First-principles data

| compound | space group | system | functional | remark | result |
|---|---|---|---|---|---|
| Hf2TaSe6 | R-3 | sheet, 3 layers | rVV10 | - | work function 5.07 eV |
| WMo2O6 | P42/mnm | (100) surface plane, 7.4 Å thick layer | HSE | - | electronic density of states near the Fermi level (within about 0.2 eV) 0.250 states/eV per atom |
| ZnGa2SnO6 | P-3m1 | neutral Sn on the Ga site (Sn_Ga), 40 atoms per supercell, pure elements as reference | HSE | doubtful: it includes the strain energy of another functional's geometry | defect formation enthalpy ΔHf 2.53 eV |
| HfTiS2Se2 | P2/m | - | SOGGA | - | electronic density of states near the Fermi level (within about 0.4 eV) 0.211 states/eV per atom |
| Ca2Zn3Al | P63/mmc | - | HSEsol | - | electronic density of states near the Fermi level (within about 0.4 eV) 0.305 states/eV per atom |
| Zr5Te6 | P-3m1 | W substitutional on Zr (W_Zr) (site 2 of 4), 1-in-15 replacement | GGA-PBEsol | - | electronic density of states near the Fermi level (within about 0.4 eV) 0.636 states/eV per atom |
| TaWRu6 | P4/mmm | neutral Ta on the W site (Ta_W), 32 atoms per supercell, pure elements as reference | r2SCAN+SOC | - | defect formation enthalpy ΔHf -0.76 eV |
| TlInF3 | C2/m | (010) surface plane, 8.7 Å thick layer | HISS | - | E_vac − E_VBM 6.33 eV |
| WCo5Al4 | P4/mmm | (110) surface plane, 3.9 Å thick layer | r²SCAN | - | net spin moment 0.55 Bohr magnetons per atom |
| CsInBr3 | P-1 | (001) surface plane, 8.7 Å thick layer | LDA | doubtful: it includes the strain energy of another functional's geometry | surface energy γ 0.11 J/m2 |
| Zn2Pt19Ag15 | Cm | pair in the middle configuration | HSE | doubtful: it includes the strain energy of another functional's geometry | E_int of the pair (< 0 for attraction) -0.186 eV |
| YSc2Al6 | P6/mmm | - | GGA-PBEsol | - | lowest Γ-point phonon frequency excluding acoustic modes (imaginary reported as negative) 139.0 cm^-1 |
| Ti3AuN | Cmcm | C substitutional on N (C_N), 1-in-6 replacement | vdW-DF | - | electronic density of states near the Fermi level (within about 0.4 eV) 0.797 states/eV per atom |
| LaScCu4 | P6/mmm | (10-10) surface, 7.3 Å film | GGA-PBEsol | - | surface energy γ 1.43 J/m2 |
| KTe (dipotassium ditelluride) | P63/mmc | (11-20) surface plane, 13.9 Å thick layer | HSE | - | calculated minimum vertical band gap 1.525 eV |
| Hf6CuTe2 | P-62m | (10-10) surface, 13.0 Å film | HSE | - | work function 3.69 eV |
| TaMo2Si6 | C2/m | (100) surface plane, 5.9 Å thick layer | r²SCAN | - | work function 4.99 eV |
| HfGe3Si2N8 | C2/m | As substitutional on N (As_N) (next to 1 Ge, 1 Hf and 2 Si), 1-in-16 replacement | HSE | - | calculated max. energy gap near EF 1.436 eV; calculated highest occupied to lowest unoccupied eigenvalue gap 1.436 eV |
| LaZrPd6 | P4/mmm | - | v2-sregTM | - | electronic density of states near the Fermi level (within about 0.4 eV) 0.203 states/eV per atom |
| SnSi2 | P2/m | neutral Si vacancy (site 1 of 4), 24-atom cell | r²SCAN | - | average nearest-neighbor outward relaxation at the defect site -0.470 Å; maximum change in position of a host atom 1.998 Å |
| CaZn3Ge2 | C2/m | (100) surface plane, 14.4 Å thick layer | HSE | - | electronic density of states near the Fermi level (within about 0.2 eV) 0.272 states/eV per atom |
| Ta3WIr4 | Pmmm | Ag substituting for Ir (next to 4 Ir and 8 Ta), 1 in 16 | r²SCAN | - | electronic density of states near the Fermi level (within about 0.4 eV) 0.578 states/eV per atom |
| ScTi4Ir5 | P4/mmm | - | HSEsol | - | electronic density of states near the Fermi level (within about 0.2 eV) 0.508 states/eV per atom |
| Ba2Pt5Si | I4mm | Sn substituting for Si, 1 in 4 | GGA-PBEsol | - | electronic density of states near the Fermi level (within about 0.4 eV) 0.377 states/eV per atom |
| Zr3IrGa5 | P-62m | - | r2SCAN+SOC | - | electronic density of states near the Fermi level (within about 0.2 eV) 0.366 states/eV per atom |
| CaCuPtGe2 | I-4m2 | (100) surface plane, 6.3 Å thick layer | r²SCAN | - | calculated band gap 0.00 eV |
| EuCdSn | P63mc | (10-10) surface plane, 16.9 Å thick layer | HISS | - | calculated band gap 0.00 eV |
| ordered Zr0.6Ti0.4N | I4/mmm | neutral Zr on the Ti site (Zr_Ti), 50 atoms per supercell, pure elements as reference | HSE | doubtful: it includes the strain energy of another functional's geometry | defect formation enthalpy ΔHf -0.46 eV |
| Mg3Gd | Fm-3m | - | LDA (VWN) | not the ground state | net spin moment 1.78 Bohr magnetons per atom |
| La3In2Ga | P-3m1 | (10-10) surface plane, 4.7 Å thick layer | r²SCAN | - | electronic density of states near the Fermi level (within about 0.2 eV) 0.875 states/eV per atom |
| NbMo2SSe5 | Cm | sheet, 1 layer | r2SCAN+D3(BJ) | - | electronic density of states near the Fermi level (within about 0.2 eV) 0.375 states/eV per atom |
| Ca2Pb | Pnma | (100) surface, 14.7 Å film | r²SCAN | - | electron affinity χ 2.18 eV |